Computed values

Formula; Symmetry; System; Theory; Remark; Migration energy for three-dimensional diffusion [eV]; Energy of the highest solute–vacancy exchange transition state above the lowest-energy solute–vacancy pair [eV]
Ti2CN; I4_1/amd, No. 141; vacancy-assisted diffusion of substitutional In on Ti sites, an ordered alloy; r2SCAN; "not checked against measurements; activation energies built on it missed their lab check"; 4.26; 2.06